First-principles data

| Formula | Space group | Case | Theory | Remark | Result |
|---|---|---|---|---|---|
| amorphous InGaZnO_x (In/Ga/Zn molar ratio 1/3/6) | - | Ga atom (with a share of the trapped electrons; neighbours O at 1.84, 1.87 and 1.90 Å; nearest metal In at 2.63 Å; 1.93 Å from the defect) at an O vacancy (charge 0; the missing O was bonded to 1 In, 1 Ga and 2 Zn; nearest metals In at 1.6 Å, Ga at 1.9 Å, Zn at 2.1 Å, Zn at 2.1 Å and Zn at 3.5 Å) | r²SCAN ΔSCF | not checked against measurements; a learned potential made the glass | Ga 2p core-level shift (CLS) from the mean Ga binding energy in the pristine film -0.03 eV |
| zinc-blende cadmium(II) telluride | - | complex of a P substitutional on Te and H at an interstitial site, charge 0, atom: Te with 4 Cd at 2.77 to 2.87 Å, 3.9 Å from the defect | r²SCAN ΔSCF | such values missed their lab check, which had only other elements | Te 3d core-level shift (CLS) referenced to the ideal bulk crystal 0.15 eV; Te 3d initial-state CLS vs. defect-free bulk 0.15 eV; final-state relaxation contribution to the Te 3d BE shift from the perfect-lattice value 0.00 eV |
| ordered Hf0.5Zr0.5O2 | Pc | N substitutional on O, on the O site with 2 Hf + 1 Zr neighbours at a mean 2.11 Å, net spin 1 μB at charge +2 and 0 μB at charge +1, in a metastable form at charge +2 | DD-r²SCAN | - | (2+/+) defect level above the top of the valence band 2.00 eV; (2+/+) defect level below the bottom of the conduction band 4.33 eV |
| reaction Ti(N(CH3)2)3(Cp)* + H* → Ti(N(CH3)2)2(Cp)* + HN(CH3)2* on Si/Ti-terminated C54-TiSi2(131) (axes a < b < c) | - | - | RPBE//rev-vdW-DF2 | an adsorbate's ring lies on the surface, and has nearly left its metal; only an estimate, as no saddle converged | Ea relative to separately adsorbed reactants 1.22 eV |
| Cu-doped Σ9 (114)[1-10] symmetric tilt grain boundary in bcc W | - | substituting for W, 1.17 solute atoms per nm² | PBEsol + Landauer transport | the same calculation in r2SCAN missed its lab check on pure metals' clean boundaries; the functionals differ widely on the added resistance; may not be converged | increase in resistance-area product over the clean boundary 0.040 fΩ m²; areal resistance 1.26 fΩ m²; average probability of electron reflection 54.6 %; area-normalized Landauer conductance 0.4329 ×10¹⁵ S/m² |
| β-Si3N4(0001) with surface densities of 6.0 nm⁻² for NH2 and 6.0 nm⁻² for NH | - | band of the C-C stretch of CH3 bonded to C (mixed with the Si-N stretch of NH bonded to Hf and Si; N-C stretch of CH2 bonded to C and N; the lower in wavenumber of 2 such; one mode per cell) at the reacting site before the step N-Hf(NH2)(NEtMe)2* + NH3 → N-Hf(NH2)2(NEtMe)* + HNEtMe (earlier: Hf(NEtMe)4 binds at N-H and loses NEtMe as HNEtMe, then NH3 replaces the grafted group's NEtMe with NH2, releasing HNEtMe), 1.5 nm² cell | DFT (PBEsol) | not checked against measurements | IR intensity per cell with the field normal to the surface 0.5 km/mol |
| gaseous Ge(vinyl)2 | - | name: divinylgermanium | binary-encounter-Bethe (BEB) theory on G0W0 levels//ωB97X-D3(BJ) | not checked against measurements | ionization rate constant Kiz for Maxwellian electrons at Te = 2 eV 7.2e-16 m³/s; ionization rate constant Kiz for Maxwellian electrons at Te = 3 eV 4.8e-15 m³/s; ionization rate constant Kiz for Maxwellian electrons at Te = 5 eV 2.6e-14 m³/s; ionization rate constant Kiz for Maxwellian electrons at Te = 10 eV 1.2e-13 m³/s |
| amorphous InGaZnO_x (In/Ga/Zn molar ratio 1/1/4) | - | Zn atom (bonded to 5 O at 1.99 to 2.25 Å), defect-free, quenched sample 6 | LAK on r²SCAN geometries | such values missed their lab check; a learned potential made the glass | ⁶⁷Zn quadrupolar coupling constant C_Q -11.7 MHz |
| m-zirconium oxide | - | Au substitutional on Zr, net spin 1 μB at charge -2 and 0 μB at charge -3, in a metastable form at charge -2 | DFT (r2SCAN) | it has rearranged away from the named sites; one vibration describes it poorly; the host also self-traps holes; such values missed their lab check | PL FWHM (0 K, hole capture, initial charge -3) 0.37 eV |
| amorphous GaZnO_x (Ga/Zn = 5/1) | - | Ga atom (bonded to 5 O; 3.81 Å from the defect) at an O vacancy with one H 2.4 Å away (charge -1; as H on metal; the missing O was bonded to 3 Ga; the metals nearest to the vacant site are Ga at 1.5 Å, Ga at 1.7 Å, Ga at 2.1 Å, Ga at 3.1 Å and Zn at 3.4 Å) | DFT (r2SCAN) | such values missed their lab check; a learned potential made the glass; metals trap two of the electrons | ⁷¹Ga quadrupole coupling constant (C_Q) -19.5 MHz; electric-field-gradient (EFG) asymmetry η 0.49 |
| the aqueous cleavage of the Si-O bond of Si(OSiH3)F2-OSiH3 (a cluster model of SiO2) by water | - | 1 further explicit water, in pure water, an alternative to the lowest path found, associative path | r²SCAN-D4/SMD//B3LYP-D4 | this method missed its lab check | Gibbs energy of activation at 25 °C taken as the largest increase from the reactants or any preceding minimum 64.5 kJ/mol |
| OH-terminated amorphous InGaZnO4 (6.9 OH nm⁻²) | - | band of the antisymmetric deformation of CH3 bonded to Ga (4 modes per cell) at the reacting site before the step O-GaMe2* + H2O → O-GaMe(OH)* + CH4 (earlier: GaMe3 binds at O-H and loses Me as CH4), 1.2 nm² cell | DFT (PBEsol) | not checked against measurements; one small patch, and a learned potential made the glass; noisy force constants; rough, from few k-points | infrared intensity per cell, sum of the two in-plane polarizations 12 km/mol |
| Mg at the Σ7 (321)[-111] symmetric tilt grain boundary in fcc Cu | - | substituting for Cu, 4.18 solute atoms per nm² | PBEsol + Landauer transport | the same calculation in r2SCAN missed its lab check on pure metals' clean boundaries; the solute changed the boundary's structure; may not be converged | increase in resistance-area product over the clean boundary -0.007 fΩ m²; areal resistance 0.148 fΩ m²; average probability of electron reflection 14.5 %; area-normalized Landauer conductance 0.9795 ×10¹⁵ S/m² |
| cuprous iodide | F-43m | in shear on (111) along [1-10], other stresses relaxed | DFT (r2SCAN) | - | small-strain shear modulus 11.5 GPa |
| Co-doped Rh(111)/bilayer graphene coincidence interface | - | one solute atom per 0.81 nm², matched at 13:16 surface cells, rotated by 13.9°, graphene strained by -1.6% and -1.6% | r²SCAN+rVV10 | the same calculation in r2SCAN missed its lab check; an idealized interface, with no sites tried inside the graphene; the host has moments that may be an artifact | Rice-Wang strengthening energy per solute atom (negative if embrittling) with the solute on the graphene fracture surface 4.17 eV; change in the ideal work of adhesion per unit area, solute on the graphene fracture surface 0.83 J m-2 |
| product complex of the gas-phase abstraction Ru(CH2CHCH2)2(cod) + OH → Ru(cyclo[CH2CH2CHCHCH2CHCHCH])(CH2CHCH2)2 + H2O | - | doublet; cod: 1,5-cyclooctadiene | PBE0-D3(BJ)//ωB97X-D3(BJ) | not checked against measurements | ΔH(298 K) relative to separated reactants -126.5 kJ/mol |
| ZrN | Fm-3m | dissolved Ga, rich limits set by the pure elements or spontaneous vacancies, ignoring other compounds | DFT (r2SCAN) | this method missed its lab check | Q (V_N mechanism, equilibrium, Zr-rich, from the most stable site) 3.15 eV; Q (V_N mechanism, equilibrium, N-rich, from the most stable site) 8.69 eV |
| zircon-type ZrSiO4 | - | complex of an Al substitutional on Si and an Y substitutional on Zr, charge -1, spin 1/2, about Cs symmetry, nucleus: Y with 8 O at 2.18 to 2.41 Å, part of the defect, 2.3 Å from the atom with the most spin | PBEsol on HSE06 geometries | the isotropic part lacks core polarization | isotropic HFCC of ⁸⁹Y 3.28 MHz; anisotropic ⁸⁹Y hyperfine parameter b (A∥ = a + 2b) 0.10 MHz |
| the gas-phase dissociative electron attachment e⁻ + ZrCl3(hmds) → ZrCl3 + hmds⁻ | - | hmds: bis(trimethylsilyl)amido | r²SCAN-D4//ωB97X-D3(BJ) | not checked against measurements | thermochemical threshold at 0 K 1.98 eV |
| surface-bound Al(C2H5)2Cl on aluminum-terminated NiAl(100) | - | - | RPBE//rev-vdW-DF2 | the same calculation in rev-vdW-DF2 missed its lab check on binding energies; some starts fell apart, so it may be short-lived | free energy of adsorption with harmonic vibrational contributions at 200 °C and 10 Pa 0.39 eV; free energy of adsorption with harmonic vibrational contributions at 300 °C and 10 Pa 0.67 eV; free energy of adsorption with harmonic vibrational contributions at 400 °C and 10 Pa 0.94 eV |
| *SiI2N(CH3)2 → *SiIN(CH3)2 + *I on Mo5Si3(110) (Si-terminated) | - | - | optB88-vdW//rev-vdW-DF2 | not checked against measurements | ΔE_rxn (species adsorbed separately) -0.96 eV |
| hexagonal lanthanum(III) oxide | P-3m1 | complex of a Zr substitutional on La and H at an interstitial site, charge -2 | DFT (r2SCAN) | such values missed their lab check, which had only other elements | initial-state La 3d BE shift vs. the perfect crystal (avg. of 2 atoms, 6.3 Å from defect center) -0.27 eV |
| Si(100)(2×1) with two F atoms per dimer (one on each Si) | - | etch step (*Si)2(*SiF)SiF + CF3(g) → (*Si)(*SiF)SiF(CF3) + *Si• (CF3• breaking the Si-Si back bond), 1.18 nm² cell | r²SCAN+rVV10 | - | newly formed Si–C bond distance in the product state 1.96 angstrom |
| amorphous InGaZnO_x (In/Ga/Zn molar ratio 4/1/1) | - | O atom (bonded to 1 In, 1 Ga and 1 Zn; 3.32 Å from the defect) at an O vacancy holding one H (charge +1; as H on metal; the missing O was bonded to 2 In and 1 Ga; nearest metals Ga at 1.7 Å, In at 2.4 Å, In at 2.6 Å, In at 3.3 Å and In at 3.6 Å) | HSE06 on r²SCAN geometries | such values missed their lab check; a learned potential made the glass | C_Q(¹⁷O) 5.20 MHz |